Computed values

crystal & symmetry & system & theory & remark & result \\
\hline
bromine(I) chloride (BrCl) & #63 & biaxial ε_∥ = +0.5%, (100) plane & HSE06+D3 & - & frequency of the lowest Γ-point optical mode (negative values denote imaginary frequencies) -130.8 1/cm \\
Zn4SSeTe2 & #156 & - & Stillinger-Weber (force field) & - & frequency of the lowest Γ-point optical mode (negative values denote imaginary frequencies) 48.79 1/cm \\
FeCuAl & P4/nmm & - & DFT (PBEsol) & - & frequency of the lowest Γ-point optical mode (negative values denote imaginary frequencies) 134.6 1/cm \\
BaZnAl3 & #119 & - & hybrid DFT (HSE06) & - & frequency of the lowest Γ-point optical mode (negative values denote imaginary frequencies) 88.68 1/cm \\
AgCo4Sn & #216 & - & DFT (r2SCAN) & doubtful & frequency of the lowest Γ-point optical mode (negative values denote imaginary frequencies) -208.3 1/cm \\
Co2B & I4/mcm & -0.8% biaxial strain in the (001) plane & DFT (PBEsol) & - & frequency of the lowest Γ-point optical mode (negative values denote imaginary frequencies) 160.1 1/cm \\
2H-niobium(IV) sulfide & - & ε_biax = +2.4% in the (0001) plane, all other strains zero & BEEF-vdW & - & frequency of the lowest Γ-point optical mode (negative values denote imaginary frequencies) 19.38 1/cm \\
K2HOCl & P21/m & +2% uniaxial strain along [001], other dimensions held & DFT (PBEsol) & - & frequency of the lowest Γ-point optical mode (negative values denote imaginary frequencies) 56.13 1/cm; ⟨ε_∞⟩ 2.410; directionally averaged long-wavelength refractive index 1.553 \\
Cd2Hg2STe3 & #156 & - & DFT (r2SCAN) & - & frequency of the lowest Γ-point optical mode (negative values denote imaginary frequencies) 14.73 1/cm \\
ordered PtIn0.2Al0.8 & #123 & - & DFT (PBEsol) & - & frequency of the lowest Γ-point optical mode (negative values denote imaginary frequencies) 19.47 1/cm \\
Sr2Ag & #58 & - & HISS & - & frequency of the lowest Γ-point optical mode (negative values denote imaginary frequencies) 39.91 1/cm \\
CaCu & #63 & at the lattice parameters of SrCu & hybrid DFT (HSE06) & - & frequency of the lowest Γ-point optical mode (negative values denote imaginary frequencies) 91.05 1/cm \\
Rb2NaCaF6 & #225 & at 6 gigapascals & DFT (PBEsol) & - & frequency of the lowest Γ-point optical mode (negative values denote imaginary frequencies) -62.45 1/cm \\
Nb2W3Mo4 & P-3m1 & +1% biaxial strain in the (0001) plane & DFT (r2SCAN) & - & frequency of the lowest Γ-point optical mode (negative values denote imaginary frequencies) 119.2 1/cm \\
Tl2SnMg2Te4 & #12 & - & DFT (r2SCAN) & - & frequency of the lowest Γ-point optical mode (negative values denote imaginary frequencies) 22.04 1/cm \\
MgGa4P4S & R3m & on the lattice of CdGa4P4S & DFT (r2SCAN) & - & frequency of the lowest Γ-point optical mode (negative values denote imaginary frequencies) 50.13 1/cm; ⟨ε_∞⟩ 8.157; directionally averaged long-wavelength refractive index 2.856 \\